DFT results

With PBE+D3(BJ), we obtain for NbVHfS6 (P3m1) (with the lattice vectors of HfZrNbS6) a mean density of states in a window of roughly ±0.2 eV centred on EF of 0.466 states/eV per atom, a spin polarization near the Fermi level of 44.07 % and a maximum local spin moment of 1.181 μB.

With DFT (PBE), we obtain for ordered In0.75Ga0.25Te0.875S0.125 (Amm2) (P = 1 GPa) a volume per atom of 30.3 Å³ per atom.

With DFT (PBE), we obtain for Ag3Sb (Pmm2) (+1% biaxial strain in the (001) plane) a mean density of states in a window of roughly ±0.2 eV centred on EF of 0.301 states/eV per atom and an average Fermi velocity of 9.276 10⁵ m/s.

Calculations on ordered PbS0.25Se0.5Te0.25 (Cm) with MACE-MPA-0 (machine-learned potential) yield an enthalpy of formation of -0.52 eV atom⁻¹.

With DFT (r2SCAN), we obtain for GeCSi6 (R3) a mean density of states in a window of roughly ±0.2 eV centred on EF of 0.104 states/eV per atom.

With DFT (PBEsol), we obtain for WN (P63mc) (+1% biaxial strain in the (0001) plane) a mean density of states in a window of roughly ±0.2 eV centred on EF of 0.707 states/eV per atom, an average Fermi velocity of 3.814 10⁵ m/s, an energy difference ΔE with respect to the unstrained lattice of 3.157 meV atom⁻¹ and an avg. in-plane stress (+ = tension) of 4.370 GPa.

Calculations on a nanosheet of LaLuTe6 (biaxial in-plane strain ε = -0.75%) with DFT (PBEsol) (remark: doubtful) yield a mean density of states in a window of roughly ±0.2 eV centred on EF of 0.244 states/eV per atom.

With PET-OMAD-S (machine-learned potential), we obtain for In4NP3 (Amm2) an enthalpy of formation of -0.05 eV atom⁻¹.

Calculations on ordered In0.5Ga0.5Se0.75Te0.25 (P3m1) with r2SCAN+D3(BJ) yield a hole effective mass mh* harmonically averaged over directions of 0.223 mₑ.

Calculations on Hg5CdTe6 (C2) with DFT (LDA) yield a lowest q = 0 optical phonon frequency ν_opt (minus sign if imaginary) of 18.03 cm-1.

With DFT (PBE), we obtain for AgMn (Pm-3m) (remark: not the ground state) a volume per atom of 16.7 Å³ per atom.

With AM05, we obtain for Mg2Ag2CS (P4mm) a me* of 0.14 mₑ.